With r²SCAN+rVV10, from the Fermi surface, we obtain for Ti2C (titanium carbide) (space group R-3m) a mean plasma energy ħω_p of 3.75 eV. With r²SCAN, from the Fermi surface, we obtain for FeNiAs (space group P-62m) a mean plasma energy ħω_p of 2.19 eV. Calculations on intermetallic MgNiGa2 (space group Cmcm) with r²SCAN, from the Fermi surface yield a mean plasma energy ħω_p of 5.86 eV. With r²SCAN, from the Fermi surface, we obtain for UIr3B2 (uranium iridium boride) (space group P6/mmm) a mean plasma energy ħω_p of 3.87 eV. Calculations on LaGaGe7 (space group Amm2) with r²SCAN, from the Fermi surface yield a mean plasma energy ħω_p of 2.58 eV. With r²SCAN, from the Fermi surface, we obtain for orthorhombic Y3Ge5 a mean plasma energy ħω_p of 2.64 eV. With r²SCAN+rVV10, from the Fermi surface, we obtain for InTa2S4 (indium tantalum sulfide) (space group Pmm2) a mean plasma energy ħω_p of 2.18 eV. Calculations on Ti2Nb7S (titanium niobium sulfide) (space group Amm2) with r²SCAN, from the Fermi surface yield a mean plasma energy ħω_p of 4.83 eV. Calculations on intermetallic Na2CaHg (space group P4mm) with r²SCAN+rVV10, from the Fermi surface yield a mean plasma energy ħω_p of 4.33 eV. With r²SCAN+rVV10, from the Fermi surface, we obtain for intermetallic BaIr2 (space group P6/mmm) a mean plasma energy ħω_p of 3.94 eV. With r²SCAN, from the Fermi surface, we obtain for SrPtSiN (space group P4/nmm) a mean plasma energy ħω_p of 3.20 eV. Calculations on Y2Ru2I (space group P63/mmc) with r²SCAN+rVV10, from the Fermi surface yield a mean plasma energy ħω_p of 2.71 eV. With PBE, from the Fermi surface, we obtain for intermetallic Th6Pd5Au3 (space group R3) a mean plasma energy ħω_p of 1.90 eV. With r²SCAN, from the Fermi surface, we obtain for intermetallic ScNi (space group Cmcm) a mean plasma energy ħω_p of 4.55 eV. With r²SCAN+rVV10, from the Fermi surface, we obtain for NaMg5As (space group P4/nmm) a mean plasma energy ħω_p of 4.19 eV. With r²SCAN+rVV10, from the Fermi surface, we obtain for NaLiTe2 (sodium lithium telluride) (space group Pmma) a mean plasma energy ħω_p of 5.39 eV. With r²SCAN+rVV10, from the Fermi surface, we obtain for NiAs-type ScTe (space group P63/mmc) a mean plasma energy ħω_p of 3.21 eV. With r²SCAN+rVV10, from the Fermi surface, we obtain for AuTiTe5 (space group Cmcm) a mean plasma energy ħω_p of 3.08 eV. Calculations on BaRh2B2 (barium rhodium boride) (space group I4/mmm) with r²SCAN, from the Fermi surface yield a mean plasma energy ħω_p of 3.12 eV.